r2SCAN+rVV10 predicts that monoclinic SbSe2 (space group Cm) has a first-neighbor distance r(Se–Se) of 2.37 Å and a minimum Sb–Se interatomic distance of 2.57 Å.

DFT (r2SCAN) predicts that orthorhombic Nb3HfB4 (space group Pmm2) has a first-neighbor distance r(B–B) of 1.87 Å, a minimum Nb–B interatomic distance of 2.41 Å and a minimum Hf–B interatomic distance of 2.46 Å.

r2SCAN+rVV10 predicts that monoclinic RhCuTe4 (space group P2/m) has a minimum Cu–Te interatomic distance of 2.58 Å and a minimum Rh–Te interatomic distance of 2.64 Å.

DFT (r2SCAN) predicts that Sc6Sn2N (space group Fm-3m) has a minimum Sc–N interatomic distance of 2.23 Å and a minimum Sc–Sn interatomic distance of 3.17 Å.

DFT (r2SCAN) gives monoclinic TiU2K3S6 (space group C2/m) a minimum Ti–S interatomic distance of 2.64 Å, a minimum U–S interatomic distance of 2.77 Å and a minimum K–S interatomic distance of 3.14 Å.

DFT (r2SCAN) predicts that rhombohedral SnAl3Sr2 (space group R-3m) has a first-neighbor distance r(Al–Al) of 2.90 Å, a minimum Al–Sn interatomic distance of 3.05 Å and a minimum Sr–Sn interatomic distance of 3.41 Å.

DFT (r2SCAN) gives hexagonal Ga2CuRh3Mg3 (space group P-62m) a minimum Mg–Cu interatomic distance of 2.49 Å, a minimum Mg–Ga interatomic distance of 2.61 Å and a minimum Rh–Ga interatomic distance of 2.67 Å.

r2SCAN+U gives trigonal UInHgBr6 (space group P-31c) a minimum U–Br interatomic distance of 2.71 Å, a minimum In–Br interatomic distance of 3.24 Å and a minimum Hg–Br interatomic distance of 3.55 Å.